DFT results

Compound & Space group & Theory & Electron effective mass m* [m_e] \\
\hline
RbSnIBr2 & P4/mbm & r2SCAN+rVV10 & 0.13 \\
ScSeI & Pmmn & r2SCAN+rVV10 & 1.65 \\